| Compound | Symmetry | Case | Method | Workfunction [eV] |
|---|---|---|---|---|
| antiperovskite PtMn<sub>3</sub>N | Pm-3m | (110) slab, outermost layer half a layer of Mn, subsurface MnPtN | DFT-r2SCAN | 3.62 |
| monoclinic ZnCu<sub>2</sub>GeTe<sub>3</sub>S | Cm | (10-1) slab, outermost layer Ge, subsurface Te<sub>2</sub>S | r²SCAN+rVV10 | 4.60 |
| rhombohedral TiHfN<sub>2</sub> | R-3m | (10-11) slab, outermost layer Hf, subsurface N | DFT-r2SCAN | 3.72 |
| Sc2Rh5GaB2 | P4/mbm | (110) surface, ending in half a plane of Ga over ScRh2 | DFT-r2SCAN | 4.19 |
| monoclinic Sc<sub>3</sub>Te<sub>4</sub> | C2/m | (001) slab, outermost layer half a layer of Sc, subsurface Te | r²SCAN+rVV10 | 3.59 |
| rhombohedral Al<sub>8</sub>ZnNi<sub>6</sub> | R-3 | (10-11) slab, outermost layer Ni, subsurface Al, Al, Ni, Al, Ni, Al, Al, Ni and Al | DFT-r2SCAN | 4.22 |
| orthorhombic Ru<sub>2</sub>HoSiC | Cmcm | (001) slab, outermost layer half a layer of HoSi, subsurface Ru | DFT-r2SCAN | 3.39 |
| hexagonal Tl<sub>3</sub>Dy<sub>5</sub> | P6<sub>3</sub>/mcm | (0001) slab, outermost layer 2 Dy, subsurface Dy<sub>3</sub>Tl<sub>3</sub> | DFT-r2SCAN | 2.50 |
| tetragonal SnCr<sub>3</sub>N | P-4m2 | (110) slab, outermost layer CrSnN, subsurface 2 Cr | DFT-r2SCAN | 4.45 |
| cubic Ti<sub>3</sub>AlN<sub>4</sub> | Pm-3m | (110) slab, outermost layer half a layer of Ti<sub>2</sub>N<sub>2</sub>, subsurface AlTiN<sub>2</sub> | DFT-r2SCAN | 2.44 |
| hexagonal chromium(III) nitride | P-6m2 | (10-11) slab, outermost layer N, subsurface Cr | DFT-r2SCAN | 4.72 |
| trigonal Sn<sub>2</sub>Nb<sub>3</sub>ZrC<sub>2</sub> | P3m1 | (10-11) slab, outermost layer Zr, subsurface C | DFT-r2SCAN | 3.40 |